DFT results

Crystal, Symmetry, Theory, Result
V6CrAl, Pm-3, DFT (r2SCAN), average volume of vanadium atoms by Bader partitioning 12.8 Å3; average volume of chromium atoms by Bader partitioning 15.4 Å3; average volume of aluminum atoms by Bader partitioning 14.8 Å3
TbIG (TbIG), -, r2SCAN+U, average volume of terbium atoms by Bader partitioning 13.4 Å3; average volume of iron atoms by Bader partitioning 8.7 Å3; average volume of oxygen atoms by Bader partitioning 13.0 Å3
Sr2TiGeO6, Fm-3m, DFT (r2SCAN), average volume of strontium atoms by Bader partitioning 15.0 Å3; average volume of titanium atoms by Bader partitioning 6.7 Å3; average volume of germanium atoms by Bader partitioning 5.9 Å3; average volume of oxygen atoms by Bader partitioning 12.0 Å3
TiPd6Sb, P4/mmm, DFT (r2SCAN), average volume of titanium atoms by Bader partitioning 9.7 Å3; average volume of palladium atoms by Bader partitioning 16.2 Å3; average volume of antimony atoms by Bader partitioning 17.3 Å3
Lu3Be2Si4, C2/m, DFT (r2SCAN), average volume of lutetium atoms by Bader partitioning 14.7 Å3; average volume of beryllium atoms by Bader partitioning 4.1 Å3; average volume of silicon atoms by Bader partitioning 24.1 Å3
Tl2PuBr6, P21/c, r2SCAN+U, average volume of thallium atoms by Bader partitioning 32.6 Å3; average volume of plutonium atoms by Bader partitioning 19.1 Å3; average volume of bromine atoms by Bader partitioning 39.8 Å3
C10H20N2O3, P1, r2SCAN+rVV10, average volume of carbon atoms by Bader partitioning 7.7 Å3; average volume of hydrogen atoms by Bader partitioning 6.4 Å3; average volume of oxygen atoms by Bader partitioning 16.8 Å3; average volume of nitrogen atoms by Bader partitioning 14.0 Å3
C12H20N2O6, P-1, r2SCAN+rVV10, average volume of carbon atoms by Bader partitioning 7.2 Å3; average volume of hydrogen atoms by Bader partitioning 5.1 Å3; average volume of oxygen atoms by Bader partitioning 17.0 Å3; average volume of nitrogen atoms by Bader partitioning 12.6 Å3
BaRhRuO6, P312, DFT (r2SCAN), average volume of barium atoms by Bader partitioning 25.5 Å3; average volume of rhodium atoms by Bader partitioning 10.7 Å3; average volume of ruthenium atoms by Bader partitioning 9.8 Å3; average volume of oxygen atoms by Bader partitioning 14.5 Å3
Li6TiI8, R-3m, r2SCAN+U+rVV10, average volume of lithium atoms by Bader partitioning 4.2 Å3; average volume of titanium atoms by Bader partitioning 13.9 Å3; average volume of iodine atoms by Bader partitioning 48.0 Å3
Cs3GeTe3, C2/c, r2SCAN+rVV10, average volume of cesium atoms by Bader partitioning 40.6 Å3; average volume of germanium atoms by Bader partitioning 20.9 Å3; average volume of tellurium atoms by Bader partitioning 53.7 Å3
YPd7Zn5, Imm2, DFT (r2SCAN), average volume of yttrium atoms by Bader partitioning 14.8 Å3; average volume of palladium atoms by Bader partitioning 17.8 Å3; average volume of zinc atoms by Bader partitioning 11.9 Å3
Sc2CoPtC, P4/mmm, DFT (r2SCAN), average volume of scandium atoms by Bader partitioning 10.0 Å3; average volume of cobalt atoms by Bader partitioning 13.6 Å3; average volume of platinum atoms by Bader partitioning 28.3 Å3; average volume of carbon atoms by Bader partitioning 12.2 Å3
CeMn2Si2, I4/mmm, DFT (r2SCAN), average volume of cerium atoms by Bader partitioning 20.3 Å3; average volume of manganese atoms by Bader partitioning 13.9 Å3; average volume of silicon atoms by Bader partitioning 20.4 Å3
CaRhSi4, C2/m, DFT (r2SCAN), average volume of calcium atoms by Bader partitioning 13.2 Å3; average volume of rhodium atoms by Bader partitioning 22.7 Å3; average volume of silicon atoms by Bader partitioning 17.7 Å3
BaYVO4, Pnma, r2SCAN+U, average volume of barium atoms by Bader partitioning 22.3 Å3; average volume of yttrium atoms by Bader partitioning 12.1 Å3; average volume of vanadium atoms by Bader partitioning 8.2 Å3; average volume of oxygen atoms by Bader partitioning 13.4 Å3